W₂MoAl₃N₆ (P3m1), point defect V_N⁰ (site 2 of 6), 48-atom cell by GGA-PBEsol (remark: doubtful) → total spin moment m_s of the cell 0.000 μ_B
Ba6Pt2PdAu (R3), neutral Ba vacancy (site 2 of 2), 30-atom cell, from the pure elements by GGA-PBEsol → formation energy 2.28 eV
Co₆PdPtNi (Cm) by EAM (force field) → G_Hill 56.34 GPa, polycrystalline Young's modulus (Hill) 153.5 GPa, largest normal-mode wavenumber at the simulation cell's Brillouin-zone center 274.4 1/cm, ΔE_mix vs. C2/m Co₆Pt₂Ni and C2/m Co₆Pd₂Ni 6.005 meV atom⁻¹, polycrystalline Poisson's ratio ν (Hill average) 0.362, speed of sound (longitudinal, polycrystalline) 4.860 km s⁻¹
CaCu₂Al₃ (P6/mmm) by GGA-PBEsol (remark: doubtful) → DOS within ~0.4 eV of E_F 0.308 states/eV per atom
InGa₂N₂As (P3m1), point defect V_Ga⁰ (next to 1 N), 24-atom cell by r²SCAN → maximum change in position of a host atom 0.377 angstrom
Hg₈SeS₃Te₄ (C2) by DFT-LDA → V/N 29.4 Å³ per atom
Mn₂FeB₂ (P4/mbm), (101) face, 7.7 Å film by r²SCAN → DOS within ~0.2 eV of E_F 0.502 states/eV per atom, spin polarization near E_F 7.64 %, largest single-site spin moment (m_max) 3.564 μ_B
RbMgBO3 (P213) by r²SCAN → theoretical max. energy gap near E_F 5.150 eV, theoretical energy separation between the highest filled and lowest empty states 5.150 eV
Ba, (0001) film, about 14 Å thick by LDA+U → E_vac − E_F 2.50 eV
BaCaAu₂ (P4/mmm), point defect Sr_Ca, 1 in 8 by r²SCAN → ΔE_sub 0.12 eV
Nb₄GeSe₈ (F4̄3m), (001) face, 10.4 Å film by HSE → theoretical bandgap energy 0.67 eV
Hf₂CuGa (Fm3̄m), (110) face, 4.6 Å film by HSE (remark: doubtful: it includes the strain energy of another functional's geometry) → surface formation energy 1.87 J/m^2
Ca₃Cu₄ (R3̄), point defect Nᵢ⁰, 28-atom cell by HSE03 → DOS within ~0.4 eV of E_F 0.375 states/eV per atom
Ti₆Ag₅Au₃ (Amm2) by MACE-MPA-0 (machine-learned potential) → formation energy per atom -0.16 eV per atom
Cs3AgO (P63/mmc) by DFT-LDA (remark: doubtful: it includes the strain energy of another functional's geometry) → formation energy per atom -0.68 eV per atom
Hg₂SeTe (I4̄2d), (110) face, 6.7 Å film by WC → CBM depth below vacuum 4.14 eV
Hf₃ZrMo₂Ge₄ (Amm2) by PET-OMat-S (machine-learned potential) → G_Hill 94.08 GPa, polycrystalline Young's modulus (Hill) 234.4 GPa, largest normal-mode wavenumber at the simulation cell's Brillouin-zone center 281.4 1/cm, ΔE_mix vs. P4/mbm Hf₂MoGe₂ and P4/mbm Zr₂MoGe₂ 1.097 meV atom⁻¹, polycrystalline Poisson's ratio ν (Hill average) 0.246, speed of sound (longitudinal, polycrystalline) 5.176 km s⁻¹
Na₃CrCl₆ (P3̄1c), point defect Br_Cl, 1 in 24 by r²SCAN → total spin moment m_s of the cell 12 μ_B, largest single-site spin moment (m_max) 2.842 μ_B
RhNi₄Cu₄ (I4/mmm) by HSE (remark: doubtful: it includes the strain energy of another functional's geometry) → formation energy per atom 0.09 eV per atom
ε-TaN (P6̄2m), point defect Lu_Ta (6-fold site), 1 in 18 by SevenNet-l3i5 (machine-learned potential) → ΔE_sub -0.54 eV
Pt₇AlGe₂ (I4/mmm) by MACE-MPA-0 (machine-learned potential) → elastic stiffness constant C44 68.43 GPa, polycrystalline Poisson's ratio ν (Hill average) 0.362, speed of sound (longitudinal, polycrystalline) 4.172 km s⁻¹, polycrystalline transverse sound velocity 1.940 km s⁻¹, Debye temperature derived from elastic moduli 257.5 K
LaPd5Ag2 (I4/mmm) by GGA-PBEsol → lowest zone-center optical phonon frequency (negative if imaginary) 83.16 1/cm
Ba2Ag4Zn3Ga (C222) by DFT-LDA → DOS within ~0.4 eV of E_F 0.501 states/eV per atom
ScIn2AlN4 (R-3m), neutral O interstitial, 32-atom cell by RS-DDH → theoretical max. energy gap near E_F 2.422 eV, theoretical energy separation between the highest filled and lowest empty states 2.422 eV
Sr₂In₃Bi₂ (C2/m), (110) face, 9.5 Å film by N12 → DOS within ~0.2 eV of E_F 0.457 states/eV per atom
MgCdZn2S4 (I-42m) by r²SCAN+D3(BJ) → theoretical max. energy gap near E_F 2.676 eV, theoretical energy separation between the highest filled and lowest empty states 2.676 eV
CdZn₂S₂Te (P3m1), (112̄0) face, 4.1 Å film by r²SCAN+D3(BJ) → theoretical bandgap energy 2.73 eV
MnTa₂F₁₂ (P1̄), two-dimensional (2D) nanosheet, 1 layer by r²SCAN+rVV10 → VBM depth below vacuum 7.42 eV
In3Ga3P4As2 (P1), Si substituting for As (site 1 of 2), 1 in 6 by r²SCAN → lattice parameter along the a axis 4.041 angstrom, unit-cell edge length b 8.177 angstrom, c lattice constant 9.118 angstrom, doped-site bond distance d_avg, averaged over the 4 nearest neighbours 2.479 angstrom, volumetric strain based on volume per atom -0.302 %
NiBi4 (P4/nbm) by SevenNet-0 (machine-learned potential) → elastic stiffness constant C11 84.18 GPa, elastic stiffness constant C12 34.87 GPa, elastic stiffness constant C13 15.94 GPa, elastic stiffness constant C33 51.80 GPa, elastic stiffness constant C44 -0.05 GPa
Fe5Ga (C2/m) by GGA-PBEsol (remark: without LO-TO splitting) → top zone-centre optical mode 333 1/cm
V3Ru5 (Pbam), (100) surface, 10.4 Å film by r²SCAN → E_vac − E_F 4.15 eV